When Al10Ge2O19 (Cmc21) is calculated with r²SCAN (remark: signs depend on the cell's orientation), the piezoelectric strain coefficient (d15) is 0.4 pC/N, the piezoelectric strain coefficient (d24) is -0.6 pC/N, the piezoelectric strain coefficient (d31) is -1.2 pC/N, the piezoelectric strain coefficient (d32) is 1.0 pC/N and the piezoelectric strain coefficient (d33) is 1.2 pC/N.

When Sm3AgSiS7 (P63) is calculated with r²SCAN (remark: signs depend on the cell's orientation), the piezoelectric strain coefficient (d14) is 4.5 pC/N, the piezoelectric strain coefficient (d15) is 7.6 pC/N, the piezoelectric strain coefficient (d31) is 5.8 pC/N and the piezoelectric strain coefficient (d33) is -11.1 pC/N.

In the lab, GaPO4 (P3121) shows a piezoelectric coefficient d14 of 1.9 pC/N (low-temperature form, point group 32, single crystal, 298 K, IEC 758 sign convention). When α-GaPO₄ is calculated with r²SCAN (remark: signs depend on the cell's orientation), the piezoelectric strain coefficient (d11) is 4.9 pC/N and the piezoelectric strain coefficient (d14) is 1.8 pC/N.

When rhombohedral CaY₂HfO₆ (R3) is calculated with r²SCAN (remark: signs depend on the cell's orientation), the piezoelectric strain coefficient (d11) is -0.9 pC/N, the piezoelectric strain coefficient (d14) is 1.4 pC/N, the piezoelectric strain coefficient (d15) is -2.7 pC/N, the piezoelectric strain coefficient (d22) is -0.3 pC/N, the piezoelectric strain coefficient (d31) is 0.1 pC/N and the piezoelectric strain coefficient (d33) is -4.0 pC/N.

When BiScO3 (R3c) is calculated with r²SCAN (remark: signs depend on the cell's orientation), the piezoelectric strain coefficient (d15) is 114 pC/N, the piezoelectric strain coefficient (d22) is 40.2 pC/N, the piezoelectric strain coefficient (d31) is 9.9 pC/N and the piezoelectric strain coefficient (d33) is 18.9 pC/N.

We ran r²SCAN on tetragonal Al₄C₂SeS (I4̄) (remark: signs depend on the cell's orientation) and found that its piezoelectric strain coefficient (d14) is 0.8 pC/N, its piezoelectric strain coefficient (d15) is -0.2 pC/N, its piezoelectric strain coefficient (d31) is -0.4 pC/N and its piezoelectric strain coefficient (d36) is 2.3 pC/N.

We ran r²SCAN on monoclinic NaCaBe₂(BO₃)₂F (Cc) (remark: signs depend on the cell's orientation) and found that its piezoelectric strain coefficient (d11) is -0.8 pC/N, its piezoelectric strain coefficient (d12) is 0.4 pC/N, its piezoelectric strain coefficient (d13) is 0.2 pC/N, its piezoelectric strain coefficient (d15) is -6.8 pC/N, its piezoelectric strain coefficient (d24) is 6.3 pC/N and its piezoelectric strain coefficient (d26) is -1.0 pC/N.

We ran PBEsol+U on monoclinic Ba₂V₃O₉ (P2₁) (remark: signs depend on the cell's orientation) and found that its piezoelectric strain coefficient (d14) is -4.0 pC/N, its piezoelectric strain coefficient (d16) is 3.0 pC/N, its piezoelectric strain coefficient (d21) is 16.4 pC/N, its piezoelectric strain coefficient (d22) is -10.1 pC/N, its piezoelectric strain coefficient (d23) is 0.7 pC/N and its piezoelectric strain coefficient (d25) is 0.4 pC/N.

When monoclinic SrCuIrO₆ (C2) is calculated with r2SCAN and HSE06 (remark: signs depend on the cell's orientation), the piezoelectric strain coefficient (d14) is -1.3 pC/N, the piezoelectric strain coefficient (d16) is 3.0 pC/N, the piezoelectric strain coefficient (d21) is -6.7 pC/N, the piezoelectric strain coefficient (d22) is 3.5 pC/N, the piezoelectric strain coefficient (d23) is 3.8 pC/N and the piezoelectric strain coefficient (d25) is 12.7 pC/N.

We ran r²SCAN on monoclinic Li₂SeO₄·H₂O (P2₁) (remark: signs depend on the cell's orientation) and found that its piezoelectric strain coefficient (d34) is 5.2 pC/N and its piezoelectric strain coefficient (d36) is 0.8 pC/N.

When orthorhombic CaB₄O₇ (Pmn2₁) is calculated with r²SCAN (remark: signs depend on the cell's orientation), the piezoelectric strain coefficient (d15) is -6.0 pC/N, the piezoelectric strain coefficient (d24) is -4.4 pC/N, the piezoelectric strain coefficient (d31) is -3.2 pC/N, the piezoelectric strain coefficient (d32) is -1.6 pC/N and the piezoelectric strain coefficient (d33) is -1.2 pC/N.

When Ca3Mo2O7 (Cc) is calculated with r2SCAN+U and HSE06 (remark: signs depend on the cell's orientation), the piezoelectric strain coefficient (d11) is -0.1 pC/N, the piezoelectric strain coefficient (d12) is -0.2 pC/N, the piezoelectric strain coefficient (d13) is 0.4 pC/N, the piezoelectric strain coefficient (d15) is 1.2 pC/N, the piezoelectric strain coefficient (d24) is -1.3 pC/N and the piezoelectric strain coefficient (d26) is -0.7 pC/N.

We ran r²SCAN on Cu2ZnGeSe4 (I-4) (remark: signs depend on the cell's orientation) and found that its piezoelectric strain coefficient (d14) is 0.0 pC/N, its piezoelectric strain coefficient (d15) is -1.1 pC/N, its piezoelectric strain coefficient (d31) is -0.4 pC/N and its piezoelectric strain coefficient (d36) is -1.1 pC/N.

When cubic Tb₃Au₃Sb₄ (I4̄3d) is calculated with r²SCAN (remark: signs depend on the cell's orientation), the piezoelectric strain coefficient (d14) is -19.3 pC/N.

We ran r2SCAN+rVV10 and r2SCAN on tetragonal MgIn₂Te₄ (P4̄2m) (remark: signs depend on the cell's orientation) and found that its piezoelectric strain coefficient (d14) is 7.5 pC/N and its piezoelectric strain coefficient (d36) is 8.2 pC/N.

When Na2ZnSiO4 (Pc) is calculated with r²SCAN (remark: signs depend on the cell's orientation), the piezoelectric strain coefficient (d11) is -12.3 pC/N, the piezoelectric strain coefficient (d12) is -1.1 pC/N, the piezoelectric strain coefficient (d13) is 11.2 pC/N, the piezoelectric strain coefficient (d15) is 1.1 pC/N, the piezoelectric strain coefficient (d24) is -0.9 pC/N and the piezoelectric strain coefficient (d26) is 13.6 pC/N.

We ran r2SCAN+U and HSE06 on tetragonal MgCr₅S₈ (I4̄m2) (remark: signs depend on the cell's orientation) and found that its piezoelectric strain coefficient (d15) is 5.9 pC/N and its piezoelectric strain coefficient (d31) is -2.0 pC/N.

We ran r2SCAN+rVV10 and r2SCAN on MgCd4Te5 (R3m) (remark: signs depend on the cell's orientation) and found that its piezoelectric strain coefficient (d15) is 2.5 pC/N, its piezoelectric strain coefficient (d22) is 2.3 pC/N, its piezoelectric strain coefficient (d31) is 1.6 pC/N and its piezoelectric strain coefficient (d33) is -3.4 pC/N.

We ran r²SCAN on rhombohedral ZnGaAsS (R3m) (remark: signs depend on the cell's orientation) and found that its piezoelectric strain coefficient (d15) is -1.4 pC/N, its piezoelectric strain coefficient (d22) is -0.8 pC/N, its piezoelectric strain coefficient (d31) is -0.7 pC/N and its piezoelectric strain coefficient (d33) is 0.6 pC/N.

We ran r²SCAN on monoclinic Ga₄SnS₇ (Pc) (remark: signs depend on the cell's orientation) and found that its piezoelectric strain coefficient (d31) is -1.4 pC/N, its piezoelectric strain coefficient (d32) is 3.0 pC/N, its piezoelectric strain coefficient (d33) is -4.2 pC/N and its piezoelectric strain coefficient (d35) is -5.5 pC/N.

When Na6WP4 (P63mc) is calculated with r²SCAN (remark: signs depend on the cell's orientation), the piezoelectric strain coefficient (d15) is 1.4 pC/N, the piezoelectric strain coefficient (d31) is 4.3 pC/N and the piezoelectric strain coefficient (d33) is -11.9 pC/N.

When monoclinic YAl₇N₈ (Cm) is calculated with r²SCAN (remark: signs depend on the cell's orientation), the piezoelectric strain coefficient (d11) is 8.2 pC/N, the piezoelectric strain coefficient (d12) is -3.8 pC/N, the piezoelectric strain coefficient (d13) is -3.4 pC/N, the piezoelectric strain coefficient (d15) is 1.5 pC/N, the piezoelectric strain coefficient (d24) is 3.9 pC/N and the piezoelectric strain coefficient (d26) is -4.5 pC/N.

We ran r2SCAN+rVV10 and r2SCAN on monoclinic Ag₂HgSiTe₃Se (Cm) (remark: signs depend on the cell's orientation) and found that its piezoelectric strain coefficient (d31) is -6.5 pC/N, its piezoelectric strain coefficient (d32) is -2.8 pC/N, its piezoelectric strain coefficient (d33) is 8.8 pC/N and its piezoelectric strain coefficient (d35) is -3.8 pC/N.

We ran r2SCAN+U and HSE06 on monoclinic MnV₅O₁₂ (C2) (remark: signs depend on the cell's orientation) and found that its piezoelectric strain coefficient (d34) is -4.9 pC/N and its piezoelectric strain coefficient (d36) is -3.1 pC/N.